Calculated properties

potassium sodium protactinium oxide KNa<sub>3</sub>Pa<sub>4</sub>O<sub>12</sub> [Im-3] / hybrid DFT (HSE06) / calculated min. direct gap 5.21 eV / calculated SOC-corrected band gap 4.38 eV / calculated minimum vertical band gap in the presence of SOC 4.52 eV
Sr(NH2)2 [P21/c] / hybrid DFT (HSE06) / calculated min. direct gap 3.92 eV / calculated SOC-corrected band gap 3.77 eV
cesium iron hafnium sulfide CsFeHfS<sub>3</sub> [P-1] / DFT (r2SCAN) / calculated min. direct gap 0.40 eV / calculated SOC-corrected band gap 0.40 eV
rubidium lanthanum indium bromide RbLaIn<sub>2</sub>Br<sub>6</sub> [R3] / hybrid DFT (HSE06) / calculated min. direct gap 4.11 eV / calculated SOC-corrected band gap 3.80 eV
C<sub>34</sub>H<sub>22</sub>N<sub>2</sub>S<sub>6</sub> [P-1] / hybrid DFT (HSE06) / calculated min. direct gap 1.09 eV / calculated SOC-corrected band gap 0.92 eV
LiNaP<sub>2</sub>O<sub>6</sub> [C2/c] / DFT (r2SCAN) / calculated min. direct gap 6.59 eV
americium tantalum oxide Am<sub>3</sub>TaO<sub>6</sub> [P2<sub>1</sub>/c] / hybrid DFT (HSE06) / calculated min. direct gap 0.96 eV
barium gadolinium uranium oxide Ba<sub>2</sub>GdUO<sub>6</sub> [C2/m] / r2SCAN+U / calculated min. direct gap 2.66 eV / calculated SOC-corrected band gap 2.45 eV
RbGaMo2O8 [P-3m1] / hybrid DFT (HSE06) / calculated min. direct gap 5.59 eV / calculated SOC-corrected band gap 5.54 eV
Tl2HgNpCl6 [R3] / hybrid DFT (HSE06) / calculated min. direct gap 2.76 eV
yttrium scandium sulfide Y<sub>2</sub>Sc<sub>4</sub>S<sub>9</sub> [P-3c1] / hybrid DFT (HSE06) / calculated min. direct gap 3.07 eV / calculated SOC-corrected band gap 2.85 eV
calcium vanadium nitride Ca<sub>2</sub>VN<sub>3</sub> [Cmc2<sub>1</sub>] / DFT (r2SCAN) / calculated min. direct gap 2.22 eV